crystal, system, method, remark, initial-state O 1s binding-energy shift (relative to its element's mean in the defect-free film) [eV], initial-state O 1s binding-energy shift (relative to the same atom without the defect) [eV]
melt-quenched amorphous InGaZnO₄ (quench rate 270 K/ps), "O atom (bonded to 1 In and 3 Zn; 2.85 Å from the defect) at interstitial H (charge -1; as a hydroxyl; nearest metals Zn at 2.4 Å, Zn at 2.5 Å, Ga at 2.5 Å, Zn at 2.9 Å and Zn at 3.1 Å)", DFT-r2SCAN, "not checked against measurements; a learned potential made the glass; metals trap two of the electrons, and in HSE06 such forms are almost never as stable as charge +1; without the cell's charged background, about 0.2 eV higher per unit of positive charge; with the core hole its sign may differ", 0.48, 0.07